DFT results

body-centered tetragonal In(110) on tetragonal InGaP2(100) [zincblende (110)] by r2SCAN+rVV10 with HSE06 band edges (remark: this method failed a lab check: a barrier's change between two metals on one substrate) => electron barrier 1.00 eV, hole barrier 0.79 eV
L12 NbRh3(110) on rhombohedral LaAlO3(10-14) by r2SCAN+rVV10 with HSE06 band edges (remark: this method failed a lab check: a barrier's change between two metals on one substrate) => electron barrier 1.43 eV, hole barrier 3.81 eV
1L MoS2 channel with an amorphous Tm0.8Ta0.2O1.7 dielectric by r2SCAN with hybrid band edges (remark: a learned potential made the glass; this method failed its lab check; 4f levels left out) => electron barrier 3.018 eV, hole barrier 0.741 eV
I4/mcm Pt3Ge(101) on R-3c AlF3(0001) by r2SCAN+rVV10 with HSE06 band edges (remark: this method failed a lab check: a barrier's change between two metals on one substrate) => electron barrier 5.31 eV, hole barrier 5.44 eV